Computed values

Pt2NiCu3, (001) film, about 11 Å thick (on the ordered crystal's own axes)
functional: hybrid DFT (HSE06)
D(E) averaged from about 0.2 eV below to about 0.2 eV above E_F: 0.490 states/eV per atom

titanium palladium aluminum antimonide Ti2Pd2AlSb (I-42d), Au substitutional on Pd (AuPd), 1 out of 8
functional: DFT (r2SCAN)
cell length a: 6.093 Å
unit-cell edge length c: 12.20 Å
average distance from the impurity site to the 8 nearest atoms: 2.686 Å
atomic volume change ΔΩ/Ω_0: 0.900 %

Sr5Se4Te (I4/m), S substitutional on Se (SSe), 1 out of 16
functional: PET-OMat-S (machine-learned potential)
ΔE_sub: -0.08 eV

Ti2GaC MAX phase, W substitutional on Ti (WTi), 1 out of 16
functional: hybrid DFT (HSE06)
D(E) averaged from about 0.4 eV below to about 0.4 eV above E_F: 0.257 states/eV per atom

cesium chromium vanadium chloride CsCrVCl6 (P312), (11-20) facet, film thickness 9.3 Å
functional: PBEsol+DMFT
calculated energy band gap: 2.03 eV

HfSnGe2O8 (Imm2)
functional: hybrid DFT (HSE06)
cell volume per atom: 10.8 A^3/atom

Hf-Ni-Zn compound HfNi3Zn2 (P-3m1), (10-10) facet, film thickness 7.2 Å
functional: DFT (PBEsol)
D(E) averaged from about 0.2 eV below to about 0.2 eV above E_F: 0.661 states/eV per atom

lead zirconium fluoride PbZrF6, thin (110)-oriented layer, around 9 angstroms thick, outermost fluorine swapped out for bromine
functional: HSE03
calculated energy band gap: 4.36 eV

palladium niobium sulfide PdNb2S6 (C2/m), Cl substitutional on S (ClS) (site 1 of 3), 8.33% Cl substitution
functional: r2SCAN+D3(BJ)
D(E) averaged from about 0.4 eV below to about 0.4 eV above E_F: 0.211 states/eV per atom

molybdenum zinc indium fluoride MoZnInF6 (P312)
functional: DFT (r2SCAN)
maximum local spin moment: 1.994 μ_B

zinc bromide ZnBr2 (P4_2/nmc)
functional: HSE06+D3(BJ)
calculated max. energy gap near E_F: 4.306 eV
calculated HOMO-LUMO energy gap ΔE_HL: 4.306 eV

zirconium tin silicide Zr5Sn3Si (P6_3/mcm), Sb substitutional on Sn (SbSn), 1 out of 12
functional: DFT (LDA)
remark: doubtful: it includes the strain energy of another functional's geometry
ΔE_sub: -0.54 eV

Ga2S3 (Cm), (010) surface, 7.3 Å film
functional: WC
remark: doubtful: it includes the strain energy of another functional's geometry
surface formation energy: 0.39 J/m²

MgHgZn6S4Se4 (Fmm2)
functional: hybrid DFT (HSE06)
cell volume per atom: 22.6 A^3/atom

Hf2ZrS2Se4 (P3m1), neutral Zr-on-Hf antisite (ZrHf) (next to 3 S and 3 Se), calculated in a cell of 36 atoms
functional: DFT (LDA)
calculated max. energy gap near E_F: 0.257 eV
calculated HOMO-LUMO energy gap ΔE_HL: 0.257 eV

gold tin antimonide AuSn3Sb (P2_1/c), (010) facet, film thickness 6.7 Å
functional: hybrid DFT (HSE06)
D(E) averaged from about 0.2 eV below to about 0.2 eV above E_F: 0.277 states/eV per atom